## Zn in place of Ga at the 180° domain wall on (10-10) in wurtzite GaN, the zigzag inversion boundary IDB*, charge -1, one defect per 99 Å² of wall, wall moving held flat
r²SCAN on r²SCAN+rVV10 geometries results
remark: not checked against measurements
pristine-wall migration barrier for the same area of wall: 3.418 eV

## amorphous In-Ga-Zn oxide (In:Ga:Zn = 1:1:4), O atom (bonded to 1 In and 3 Zn; 3.17 Å from the defect) at an O vacancy holding one H (charge +1; as H on metal; the missing O was bonded to 1 In, 1 Ga and 1 Zn; nearest metals In at 1.8 Å, Zn at 2.5 Å, Ga at 2.6 Å, In at 3.2 Å and Zn at 3.4 Å)
r2SCAN meta-GGA results
remark: not checked against measurements; a learned potential made the glass; without the cell's charged background, about 0.2 eV higher per unit of positive charge; with the core hole its sign may differ
ΔE_B(O 1s, initial state) with respect to the pristine-film O average: 0.24 eV
initial-state oxygen 1s core-electron binding energy minus that of the same atom without the defect: 0.00 eV

## dissociation of adsorbed C6H6 into adsorbed cyclo[CCHCHCHCHCH] and adsorbed H on Ru(0001)
harmonic transition-state theory on RPBE//rev-vdW-DF2 results
log10(k_f/s⁻¹) at 200 °C: 4.7
log10(k_f/s⁻¹) at 300 °C: 6.1
log10(k_f/s⁻¹) at 400 °C: 7.2
log10 of the reverse reaction rate per site in s⁻¹ at unit coverages and 300 °C: 8.4
log10 of the reactive sticking coefficient at 300 °C: -4.6

## uncharged aqueous species [Ti(SO4)2(H2O)4], pentagonal bipyramidal, singlet, ligand bound by 3 sulfuryl O; ligand, in any protonation state: sulfate
B3LYP-D4/C-PCM with no outer waters results
O-H bond distance (most positive H): 0.973 Å
vibrational zero-point energy: 361.2 kJ/mol
CN of Ti: 7

## an adlayer of atomic Cl on W(110), 1.14 nm² cell
r²SCAN+rVV10//rev-vdW-DF2 results
remark: lies above a mixture of thinner and denser layers in rev-vdW-DF2
ΔE_f per adsorbate at 11.4 nm^-2 vs. Cl2(g), mean: -2.45 eV

## monoclinic HfO2 (space group P21/c, #14), O–W complex (O_i–W_Hf), charge 0, atom: Hf with 8 O at 2.05 to 2.34 Å, 2.2 Å from the defect
PBEsol ΔSCF on r²SCAN geometries results
remark: such values missed their lab check, which had only other elements; the frozen core may make Hf's shifts 10 to 20% too large
change in hafnium 4f binding energy from its perfect-crystal value: 0.30 eV

## amorphous-phase InGaZnO4, O atom (bonded to 1 In, 1 Ga and 2 Zn; 3.91 Å from the defect) at interstitial H (charge -1; as a hydroxyl; nearest metals Ga at 2.4 Å, Ga at 2.5 Å, Ga at 2.7 Å, In at 2.8 Å and Ga at 2.9 Å)
LAK on r²SCAN geometries results
remark: such values missed their lab check; a learned potential made the glass; it may ionize in a larger cell; metals trap two of the electrons, and in HSE06 such forms are almost never as stable as charge +1
C_Q(¹⁷O): -2.59 MHz

## crystalline Mo (space group Im-3m), etch reaction Mo(s) + HCOOH(g) → Mo(HCOO)(g) + 0.5 H2(g)
r²SCAN+rVV10 results
total reaction energy per atom removed: 4.94 eV

## aqueous C5H2F6O2, singlet, closed by a hydrogen bond from an acidic OH to another of its oxygens, protonated at carbonyl O; ligand, in any protonation state: hexafluoroacetylacetonate
B3LYP-D4/C-PCM with no outer waters results
O-H bond distance (most positive H): 0.996 Å
vibrational zero-point energy: 199.4 kJ/mol

## tetragonal P42/nmc phase of ZrO2 with Gd (6.25% of cation sites) and Sc (6.25% of cation sites), charge-balanced by vacancies on 3.12% of the O sublattice, zero pressure, one Zr28Gd2Sc2O62 SQS
r2SCAN meta-GGA results
remark: not checked against measurements; the tetragonal cell is distorted, and is tetragonal only on average
one third of the trace of the optical dielectric tensor: 4.98

## atomic Si adsorbed on Si-terminated tetragonal WSi2(112)
optB88-vdW//rev-vdW-DF2 results
remark: the same calculation in rev-vdW-DF2 missed its lab check
ΔE_form (ref. SiH4(g) and H2(g)): 0.01 eV

## the reaction Al(N(CH3)2)(CH3)* → Al(CH3)* + N(CH3)2* on Al-terminated Al3Ta(110)
harmonic transition-state theory on r²SCAN+rVV10//rev-vdW-DF2 results
remark: the same calculation in rev-vdW-DF2 missed its lab check on barriers
log10(k_f/s⁻¹) at 200 °C: 2.4
log10(k_f/s⁻¹) at 300 °C: 4.3
log10(k_f/s⁻¹) at 400 °C: 5.6
log10 of the reverse reaction rate per site in s⁻¹ at unit coverages and 300 °C: 8.9

## α-cristobalite SiO2(101) slab bearing 4.9 single silanols (≡Si-OH) per square nanometer of surface, band of the bend of CH bonded to two C and Ru (mixed with the Si-O stretch of OH bonded to Ru and Si; the 5th highest in wavenumber of 5 such; 7 modes per cell) at the reacting site after the step O-H* + RuCp2 → O-Ru(C5H5)* + CpH, slab model with a cell area of 1.6 nm²
DFT (PBEsol) results
remark: not checked against measurements; the product may have lower forms; rough, from few k-points
infrared intensity per cell, sum of the two in-plane polarizations: 280 km/mol

## an O dangling bond (backed by one Si) with added H near the interface of SiO2 on Si(001) (model 3), 5.4 Å into the amorphous SiO2 from interface 1
HSE06 hybrid DFT results
remark: one site in one model; a lower structure may be missing; this method missed its lab check
binding energy (positive if bound) relative to interstitial H 5.4 Å into the amorphous SiO2 (Fermi level at the VBM of Si): 3.55 eV
binding energy (positive if bound) relative to interstitial H 5.4 Å into the amorphous SiO2 (Fermi level at mid-gap of Si): 3.55 eV
binding energy (positive if bound) relative to interstitial H 5.4 Å into the amorphous SiO2 (Fermi level at the CBM of Si): 3.54 eV

## clean Si(001)-2×1, gain peak (mostly the Si-H stretch of SiH bonded to three Si) in the infrared difference spectrum (after less before, reacting groups only, field normal to the surface, 20 cm-1 line width) of the step SiH3CH3(g) → SiH2CH3* + H* (at the two atoms of one dimer (bare Si and bare Si)), 2.4 nm² cell
r²SCAN+rVV10 results
remark: not checked against measurements; this method's intensities are noisy on Si and Ge, and weak ones by twofold or more; the product may have lower forms
IR band strength gained per cell, quoted for a single line with the same peak height: 15 km/mol

## amorphous Al2O3 film surface with an areal OH density of 7.2/nm², acetone adsorbed, 1.11 nm² periodic slab model
HSE06-D3(BJ)//r²SCAN+rVV10 results
remark: not checked against measurements; includes a surface proton's move; one patch of a glass that a learned potential made; the slab has a lower form
adsorption energy of the intact molecule, negative when bound: -1.11 eV

## TiN (space group Fm-3m, #225), (221) slab, N-terminated (111) vicinal, no reconstruction, lowest-energy step termination at mid-range μ in PBEsol, lowest CN = 3 (N), N step excess of −0.67 atoms per period over bulk and terrace contributions
RPBE on rescaled PBEsol geometries results
remark: not checked against measurements
work function: 4.7 eV
experimental value: TiN (Fm-3m): work function = 4.7 eV

## otherwise H-passivated 4H-SiC(0001) surface with bilayer-high steps, reaction SiHCl(g) → SiHCl* (addition to dangling bonds; one Si atom bonds to the bare site) at a bare C atom at a step's edge, H bonded to a neighbouring C, A = 2.62 nm² per cell
rev-vdW-DF2//r²SCAN+rVV10 results
remark: not checked against measurements
reaction energy with the separated reactants as the zero of energy, to the product: -2.28 eV

## In-Ga-Zn oxide (amorphous, 1:1:2 metal atomic ratio), In atom (with a share of the trapped electrons; neighbours O at 2.13, 2.17 and 2.24 Å; nearest metal Zn at 2.61 Å; 1.51 Å from the defect) at an O vacancy (charge 0; the missing O was bonded to 1 In, 1 Ga and 2 Zn; nearest metals In at 1.5 Å, Zn at 2.2 Å, Zn at 2.3 Å, Ga at 2.7 Å and Zn at 3.5 Å)
r2SCAN meta-GGA results
remark: not checked against measurements; a learned potential made the glass; with the core hole its sign may differ
ΔE_B(In 1s, initial state) with respect to the pristine-film In average: 0.34 eV
initial-state indium 1s core-electron binding energy minus that of the same atom without the defect: -0.12 eV

## WC (space group P-6m2, #187), free-standing (11-20) nanofilm (thickness 1.17 nm), 8 monolayers
RPBE on rescaled r²SCAN geometries results
remark: this method missed its lab check on elements' work functions
work function: 4.54 eV

## one added water molecule (whole or as two hydroxyls) in amorphous In-Zn oxide (In:Zn = 1:1), at a site beside a void where it rests at charge 0 as two hydroxyls, with O bonded to Zn at 1.96 Å, In at 2.11 Å, and O bonded to In at 2.22 Å, In at 2.23 Å, In at 2.55 Å
HSE06 hybrid DFT results
remark: a learned potential made the glass; not checked against measurements, and a related check on crystals missed; one site in one model
E(2 OH) − E(intact molecule): -0.49 eV

## adlayer of CH on Si-terminated PtSi(011) (axes b < a < c), periodic surface cell of 1.58 square nanometres
RPBE//rev-vdW-DF2 results
remark: not checked against measurements; the surface itself rearranges
mean formation energy per adsorbate at 7.6 per nm², against CH4(g) and H2(g): 2.18 eV
mean formation energy per adsorbate at 8.2 per nm², against CH4(g) and H2(g): 2.25 eV
mean formation energy per adsorbate at 10.1 per nm², against CH4(g) and H2(g): 2.37 eV

## a-GaZnO (Ga:Zn = 2:1), Ga atom (neighbours O at 1.85, 1.86, 1.99, 2.02 and 2.05 Å; nearest metal Ga at 2.72 Å; 2.43 Å from the defect) at an O vacancy (charge +1; the missing O was bonded to 2 Ga and 1 Zn; nearest metals Ga at 1.9 Å, Zn at 2.3 Å, Ga at 2.4 Å, Ga at 2.9 Å and Ga at 3.3 Å)
HSE06 on r²SCAN geometries results
remark: not checked against measurements; a learned potential made the glass; this method's Ga and In couplings were 30 to 70% too small in two measured radicals; the isotropic part lacks core polarization; this form is never the stable one in HSE06
⁶⁹Ga isotropic hyperfine coupling constant: 38.4 MHz
smallest-magnitude principal value of the ⁶⁹Ga hyperfine tensor: 35.3 MHz
gallium-69 principal hyperfine parameter A of intermediate magnitude: 35.4 MHz
gallium-69 principal hyperfine parameter A of largest magnitude: 44.7 MHz

## wurtzite AlN with Sc on 50% of the cation sites, (0001) film at -3% biaxial strain, one quasi-random Al24Sc24N48 cell
r²SCAN+rVV10 results
volume/cation: 23.81 Å3
c-to-a ratio: 1.554
mean internal coordinate u: 0.3929
σ_∥ (mean in-plane stress, tensile positive): -5.5 GPa

## Hf0.5Zr0.5O2:Zn (Pca2₁, 3.12% cation-site substitution, 1.56% of O sites vacant for charge balance), film orientation (001), biaxial strain +2%, alloy model: one Zr16Hf15ZnO63 SQS, domain state: single, tensor axes: 1 = long axis, 3 = P direction from the fluorite reference
DFT-LDA results
remark: not checked against measurements
C11: 304 GPa
C22: 367 GPa
C33: 350 GPa
C23: 116 GPa
C13: 98 GPa
C12: 102 GPa

## ZrO2:Sc (Pca2₁, 6.25% cation-site substitution, 1.56% of O sites vacant for charge balance), (111) epitaxial film, biaxial strain of +2%, alloy modelled by one Zr30Sc2O63 SQS, spatially uniform switching via a tetragonal structure
DFT-LDA results
remark: the same calculation in r2SCAN+rVV10 missed its lab check; real films switch at far lower fields
forward intrinsic coercive field (maximum-slope estimate from the switching path): 5.9 MV/cm
intrinsic coercive field for backward switching, from the steepest slope of the energy path: 5.8 MV/cm

## bond cleavage in CH3CH2CH* yielding CH3CH2C* and H* on the Mo/N-terminated (001) facet of β-phase Mo2N
harmonic transition-state theory on RPBE//rev-vdW-DF2 results
log10(k_f/s⁻¹) at 200 °C: 13.0
log10(k_f/s⁻¹) at 300 °C: 13.0
log10(k_f/s⁻¹) at 400 °C: 13.0
log10 of the reverse reaction rate per site in s⁻¹ at unit coverages and 300 °C: 7.6

## [TiO(OH)3]⁻(aq), tetrahedral, S = 0
B3LYP-D4/C-PCM with no outer waters results
bond length R(Ti–O_oxo): 1.677 Å
bond length R(Ti–OH): 1.888 Å

## InP (F-43m) with Cd on 6.25% of the In sites (1.2×10²¹ cm⁻³), periodic array of neutral dopants, at the undoped r2SCAN+rVV10 lattice, no spin-orbit coupling
LAK on r²SCAN geometries results
remark: not checked against measurements
computed host bandgap before doping: 1.598 eV

## ScAlGe (space group Cmcm), axes a < c < b
r²SCAN + Boltzmann transport with electron-phonon scattering results
remark: this method missed its lab check
a-axis phonon-limited resistivity at 295 K: 16.0 μΩ-cm
electron-phonon resistivity at 295 K along [010]: 30.1 μΩ-cm
phonon-limited electrical resistivity along c at 295 K: 19.8 μΩ-cm
295 K lattice-scattering resistivity ρ_ph (harmonic mean over the three principal axes): 20.5 μΩ-cm
carrier mean free path of the electrons at 295 K, as the ρλ product over the electron-phonon resistivity: 9.63 nm

## the gas-phase ion-pair formation e⁻ + SiH2(OH2) → SiH(OH2)⁺ + H⁻ + e⁻
ωB97M-V//ωB97X-D3(BJ) results
remark: not checked against measurements
thermochemical threshold at 0 K: 8.79 eV

## slab model of the orthorhombic Pbcn Hf0.5Zr0.5O2 (111) surface (free-standing, 5 cation layers), uncapped, strained +1.5% along both in-plane axes, Hf and Zr each occupying every other cation plane, face indexed on a 4.9 × 5.7 × 5.2 Å lattice
one-shot HSE06 on r²SCAN+rVV10 orbitals and geometries results
remark: this method missed its lab check; the k-mesh can miss a band edge
IP (bulk VBM, higher-vacuum-level side): 8.43 eV
bulk-referenced IP of the surface with the lower vacuum energy: 8.32 eV